Relaxed structures from a DFT study of TiCl4 adsorbed on bare Ag(111)

They can include metastable forms and reference structures, such as a clean host or a free molecule. Learned potentials proposed many of the starting structures, and made any amorphous part.

A slab (Ag64Cl4Ti), relaxed in r2SCAN+rVV10 with the first 32 atoms held:
69
Lattice="11.5303 0 0 -5.7651 9.9855 0 0 0 28" pbc="T T F"
Ag 0 1.664 5
Ag 2.883 1.664 5
Ag 5.765 1.664 5
Ag 8.648 1.664 5
Ag -1.441 4.161 5
Ag 1.441 4.161 5
Ag 4.324 4.161 5
Ag 7.206 4.161 5
Ag -2.883 6.657 5
Ag 0 6.657 5
Ag 2.883 6.657 5
Ag 5.765 6.657 5
Ag -4.324 9.153 5
Ag -1.441 9.153 5
Ag 1.441 9.153 5
Ag 4.324 9.153 5
Ag 1.441 0.832 7.354
Ag 4.324 0.832 7.354
Ag 7.206 0.832 7.354
Ag 10.089 0.832 7.354
Ag 0 3.329 7.354
Ag 2.883 3.329 7.354
Ag 5.765 3.329 7.354
Ag 8.648 3.329 7.354
Ag -1.441 5.825 7.354
Ag 1.441 5.825 7.354
Ag 4.324 5.825 7.354
Ag 7.206 5.825 7.354
Ag -2.883 8.321 7.354
Ag 0 8.321 7.354
Ag 2.883 8.321 7.354
Ag 5.765 8.321 7.354
Ag 2.859 0.016 9.683
Ag 5.74 0.015 9.684
Ag 8.626 0.016 9.704
Ag 11.502 0.017 9.704
Ag 1.416 2.511 9.69
Ag 4.299 2.513 9.681
Ag 7.183 2.51 9.689
Ag 10.064 2.508 9.704
Ag -0.023 5.008 9.685
Ag 2.86 5.006 9.682
Ag 5.739 5.006 9.682
Ag 8.622 5.008 9.684
Ag -1.466 7.504 9.688
Ag 1.417 7.502 9.685
Ag 4.299 7.504 9.691
Ag 7.181 7.502 9.684
Ag -0.015 1.687 12.031
Ag 2.868 1.681 12.02
Ag 5.725 1.679 12.019
Ag 8.609 1.687 12.032
Ag -1.47 4.199 12.016
Ag 1.419 4.188 12.021
Ag 4.297 4.177 12.028
Ag 7.174 4.188 12.019
Ag -2.909 6.675 12.033
Ag -0.03 6.675 12.034
Ag 2.848 6.664 12.021
Ag 5.744 6.662 12.021
Ag -4.333 9.159 12.014
Ag -1.469 9.168 12.033
Ag 1.395 9.16 12.017
Ag 4.297 9.156 12.032
Cl 0.346 1.887 14.864
Cl 8.285 1.887 14.863
Cl 4.319 8.762 14.87
Ti 10.081 0.851 15.656
Cl 10.08 0.858 17.837

A slab (Ag64Cl4Ti), relaxed in r2SCAN+rVV10 with the first 32 atoms held:
69
Lattice="11.5303 0 0 -5.7651 9.9855 0 0 0 28" pbc="T T F"
Ag 0 1.664 5
Ag 2.883 1.664 5
Ag 5.765 1.664 5
Ag 8.648 1.664 5
Ag -1.441 4.161 5
Ag 1.441 4.161 5
Ag 4.324 4.161 5
Ag 7.206 4.161 5
Ag -2.883 6.657 5
Ag 0 6.657 5
Ag 2.883 6.657 5
Ag 5.765 6.657 5
Ag -4.324 9.153 5
Ag -1.441 9.153 5
Ag 1.441 9.153 5
Ag 4.324 9.153 5
Ag 1.441 0.832 7.354
Ag 4.324 0.832 7.354
Ag 7.206 0.832 7.354
Ag 10.089 0.832 7.354
Ag 0 3.329 7.354
Ag 2.883 3.329 7.354
Ag 5.765 3.329 7.354
Ag 8.648 3.329 7.354
Ag -1.441 5.825 7.354
Ag 1.441 5.825 7.354
Ag 4.324 5.825 7.354
Ag 7.206 5.825 7.354
Ag -2.883 8.321 7.354
Ag 0 8.321 7.354
Ag 2.883 8.321 7.354
Ag 5.765 8.321 7.354
Ag 2.855 0.016 9.682
Ag 5.743 0.013 9.692
Ag 8.621 0.014 9.692
Ag 11.508 0.016 9.682
Ag 1.416 2.508 9.682
Ag 4.297 2.509 9.682
Ag 7.181 2.51 9.688
Ag 10.067 2.509 9.683
Ag -0.026 5.009 9.692
Ag 2.858 5.009 9.691
Ag 5.74 5.007 9.688
Ag 8.623 5.008 9.689
Ag -1.464 7.502 9.692
Ag 1.415 7.504 9.713
Ag 4.297 7.502 9.691
Ag 7.182 7.506 9.682
Ag -0.027 1.679 12.031
Ag 2.853 1.679 12.03
Ag 5.731 1.692 12.023
Ag 8.624 1.691 12.023
Ag -1.477 4.166 12.023
Ag 1.414 4.158 12.013
Ag 4.302 4.165 12.02
Ag 7.177 4.177 12.034
Ag -2.924 6.672 12.023
Ag -0.041 6.666 12.032
Ag 2.866 6.666 12.031
Ag 5.75 6.673 12.021
Ag -4.352 9.171 12.03
Ag -1.486 9.179 12.013
Ag 1.413 9.183 12.033
Ag 4.312 9.178 12.014
Cl -0.394 6.454 14.871
Cl 3.201 6.456 14.862
Cl 1.4 9.567 14.876
Ti 1.404 7.49 15.655
Cl 1.414 7.479 17.836

A slab (Ag64Cl4Ti, net moment 0.7 μB), relaxed in r2SCAN+rVV10 with the first 32 atoms held:
69
Lattice="11.5303 0 0 -5.7651 9.9855 0 0 0 28" pbc="T T F"
Ag 0 1.664 5
Ag 2.883 1.664 5
Ag 5.765 1.664 5
Ag 8.648 1.664 5
Ag -1.441 4.161 5
Ag 1.441 4.161 5
Ag 4.324 4.161 5
Ag 7.206 4.161 5
Ag -2.883 6.657 5
Ag 0 6.657 5
Ag 2.883 6.657 5
Ag 5.765 6.657 5
Ag -4.324 9.153 5
Ag -1.441 9.153 5
Ag 1.441 9.153 5
Ag 4.324 9.153 5
Ag 1.441 0.832 7.354
Ag 4.324 0.832 7.354
Ag 7.206 0.832 7.354
Ag 10.089 0.832 7.354
Ag 0 3.329 7.354
Ag 2.883 3.329 7.354
Ag 5.765 3.329 7.354
Ag 8.648 3.329 7.354
Ag -1.441 5.825 7.354
Ag 1.441 5.825 7.354
Ag 4.324 5.825 7.354
Ag 7.206 5.825 7.354
Ag -2.883 8.321 7.354
Ag 0 8.321 7.354
Ag 2.883 8.321 7.354
Ag 5.765 8.321 7.354
Ag 2.859 0.015 9.682
Ag 5.741 0.015 9.683
Ag 8.628 0.017 9.709
Ag 11.5 0.017 9.71
Ag 1.415 2.51 9.691
Ag 4.3 2.513 9.679
Ag 7.185 2.509 9.69
Ag 10.065 2.506 9.709
Ag -0.022 5.006 9.684
Ag 2.861 5.006 9.68
Ag 5.739 5.006 9.679
Ag 8.623 5.007 9.683
Ag -1.465 7.503 9.686
Ag 1.419 7.502 9.684
Ag 4.299 7.506 9.692
Ag 7.182 7.502 9.682
Ag -0.011 1.689 12.035
Ag 2.871 1.68 12.016
Ag 5.72 1.677 12.013
Ag 8.61 1.687 12.03
Ag -1.468 4.205 12.01
Ag 1.421 4.191 12.017
Ag 4.297 4.176 12.024
Ag 7.173 4.194 12.013
Ag -2.908 6.676 12.03
Ag -0.03 6.675 12.032
Ag 2.847 6.66 12.017
Ag 5.746 6.659 12.016
Ag -4.33 9.157 12.011
Ag -1.47 9.166 12.03
Ag 1.39 9.155 12.01
Ag 4.297 9.151 12.036
Cl 8.178 1.944 14.722
Cl 0.312 1.909 14.775
Cl 4.262 8.767 14.776
Ti 9.995 0.891 15.58
Cl 9.838 0.985 17.765

A slab (Ag64Cl4Ti, net moment 0.2 μB), relaxed in rev-vdW-DF2 with the first 32 atoms held:
69
Lattice="11.6167 0 0 -5.8084 10.0604 0 0 0 28.21" pbc="T T F"
Ag 0 1.676 5.037
Ag 2.905 1.676 5.037
Ag 5.808 1.676 5.037
Ag 8.713 1.676 5.037
Ag -1.452 4.192 5.037
Ag 1.452 4.192 5.037
Ag 4.356 4.192 5.037
Ag 7.26 4.192 5.037
Ag -2.905 6.707 5.037
Ag 0 6.707 5.037
Ag 2.905 6.707 5.037
Ag 5.808 6.707 5.037
Ag -4.356 9.222 5.037
Ag -1.452 9.222 5.037
Ag 1.452 9.222 5.037
Ag 4.356 9.222 5.037
Ag 1.452 0.838 7.409
Ag 4.356 0.838 7.409
Ag 7.26 0.838 7.409
Ag 10.165 0.838 7.409
Ag 0 3.354 7.409
Ag 2.905 3.354 7.409
Ag 5.808 3.354 7.409
Ag 8.713 3.354 7.409
Ag -1.452 5.869 7.409
Ag 1.452 5.869 7.409
Ag 4.356 5.869 7.409
Ag 7.26 5.869 7.409
Ag -2.905 8.383 7.409
Ag 0 8.383 7.409
Ag 2.905 8.383 7.409
Ag 5.808 8.383 7.409
Ag 2.882 0.014 9.756
Ag 5.784 0.014 9.757
Ag 8.691 0.015 9.775
Ag 11.59 0.015 9.775
Ag 1.428 2.529 9.762
Ag 4.333 2.531 9.755
Ag 7.239 2.528 9.761
Ag 10.141 2.526 9.775
Ag -0.022 5.045 9.758
Ag 2.882 5.043 9.755
Ag 5.783 5.043 9.755
Ag 8.688 5.045 9.757
Ag -1.476 7.559 9.761
Ag 1.428 7.557 9.758
Ag 4.332 7.56 9.762
Ag 7.237 7.558 9.757
Ag -0.015 1.698 12.125
Ag 2.889 1.692 12.112
Ag 5.772 1.691 12.111
Ag 8.677 1.698 12.124
Ag -1.479 4.224 12.109
Ag 1.43 4.216 12.113
Ag 4.331 4.207 12.121
Ag 7.23 4.217 12.111
Ag -2.929 6.723 12.125
Ag -0.028 6.723 12.126
Ag 2.872 6.714 12.113
Ag 5.788 6.713 12.112
Ag -4.368 9.229 12.108
Ag -1.479 9.236 12.125
Ag 1.41 9.229 12.109
Ag 4.331 9.225 12.125
Cl 8.351 1.885 15.046
Cl 0.321 1.885 15.056
Cl 4.338 8.84 15.056
Ti 10.142 0.852 15.852
Cl 10.131 0.858 18.04

A slab (Ag64Cl4Ti, net moment 0.2 μB), relaxed in vdW-DF2 with the first 32 atoms held:
69
Lattice="12.2405 0 0 -6.1203 10.6006 0 0 0 29.7248" pbc="T T F"
Ag 0 1.767 5.308
Ag 3.061 1.767 5.308
Ag 6.12 1.767 5.308
Ag 9.181 1.767 5.308
Ag -1.53 4.417 5.308
Ag 1.53 4.417 5.308
Ag 4.59 4.417 5.308
Ag 7.65 4.417 5.308
Ag -3.061 7.067 5.308
Ag 0 7.067 5.308
Ag 3.061 7.067 5.308
Ag 6.12 7.067 5.308
Ag -4.59 9.717 5.308
Ag -1.53 9.717 5.308
Ag 1.53 9.717 5.308
Ag 4.59 9.717 5.308
Ag 1.53 0.883 7.807
Ag 4.59 0.883 7.807
Ag 7.65 0.883 7.807
Ag 10.71 0.883 7.807
Ag 0 3.534 7.807
Ag 3.061 3.534 7.807
Ag 6.12 3.534 7.807
Ag 9.181 3.534 7.807
Ag -1.53 6.184 7.807
Ag 1.53 6.184 7.807
Ag 4.59 6.184 7.807
Ag 7.65 6.184 7.807
Ag -3.061 8.834 7.807
Ag 0 8.834 7.807
Ag 3.061 8.834 7.807
Ag 6.12 8.834 7.807
Ag 3.056 0.004 10.284
Ag 6.112 0.004 10.286
Ag 9.174 0.005 10.298
Ag 12.234 0.004 10.297
Ag 1.526 2.656 10.288
Ag 4.584 2.656 10.283
Ag 7.643 2.655 10.289
Ag 10.703 2.654 10.298
Ag -0.006 5.306 10.286
Ag 3.056 5.303 10.285
Ag 6.112 5.303 10.284
Ag 9.173 5.306 10.286
Ag -1.537 7.955 10.29
Ag 1.522 7.953 10.286
Ag 4.583 7.951 10.289
Ag 7.644 7.952 10.284
Ag 0.012 1.775 12.777
Ag 3.071 1.768 12.787
Ag 6.109 1.768 12.79
Ag 9.167 1.775 12.785
Ag -1.534 4.433 12.785
Ag 1.532 4.427 12.787
Ag 4.589 4.418 12.8
Ag 7.644 4.426 12.79
Ag -3.062 7.069 12.802
Ag -0.005 7.07 12.801
Ag 3.053 7.06 12.788
Ag 6.125 7.057 12.787
Ag -4.577 9.71 12.78
Ag -1.532 9.718 12.802
Ag 1.515 9.713 12.785
Ag 4.589 9.703 12.777
Cl 0.373 1.888 16.021
Cl 8.982 1.885 16.03
Cl 4.681 9.341 16.021
Ti 10.801 0.837 16.837
Cl 10.806 0.834 19.058
